Crystal	Symmetry	Theory	Result
Pd5AuIn6	Cmmm	r2SCAN	mean Bader basin volume V_Bader of Pd 18.7 Å³; mean Bader basin volume V_Bader of Au 21.6 Å³; mean Bader basin volume V_Bader of In 16.5 Å³
YPtSi	Pnma	r2SCAN	R at λ = 450 nm 40 %; R at λ = 550 nm 43 %; R at λ = 633 nm 44 %; R at λ = 650 nm 44 %
CrGa2	P4/mmm	r2SCAN	net magnetization 0.00 μB per atom
Na2CaPuBr8	P2/m	r2SCAN+U	EFG V_zz (Na) 0.74 ×10²¹ V/m²; asymmetry parameter η of the Na EFG tensor 0.10; modulus of the sodium nuclear quadrupole coupling e²Qq/h 1.85 MHz; position of the highest-frequency peak in the sodium NQR spectrum 0.928 MHz; EFG V_zz (Ca) -3.68 ×10²¹ V/m²; asymmetry parameter η of the Ca EFG tensor 0.39
Cs(NH3)OH	P21/c	r2SCAN+rVV10	first-order pressure coefficient of the electronic gap 203 meV/GPa; theoretical volume deformation potential of the band gap a_V -5.00 eV; theoretical change in the smallest direct energy gap per unit volumetric strain -5.21 eV; bulk modulus (K) 24.6 GPa
ZrNi2Rh	P4/mmm	r2SCAN	net magnetization 0.15 μB per atom
Cs3SiTe3	C2/m	r2SCAN with spin–orbit coupling	energy separation of the spin-split valence bands 0.00 meV; spin-splitting coefficient α_VB 0.00 eV Å; spin-orbit-induced spin splitting in the conduction band 0.00 meV; CB spin-splitting coefficient α 0.00 eV Å
Ni2Rh4Zn	C2/m	r2SCAN	local magnetic moment on Ni 0.87 Bohr magnetons
RbKAgCl3	P21/m	r2SCAN+rVV10	m_e* along b 0.51 m₀; electron m* at 2° relative to the c axis 0.85 m₀; electron effective mass at 2° from the normal to the bc plane 1.3 m₀
Sr3Rh2Zn	R-3c	r2SCAN	bulk elastic modulus 47 GPa
Ti3Rh2Pd3	P-62m	r2SCAN	R at λ = 450 nm 52 %; R at λ = 550 nm 50 %; R at λ = 633 nm 52 %; R at λ = 650 nm 53 %
Ca3Pd4Sn4	Immm	r2SCAN	atomic volume 23.2 Å³/atom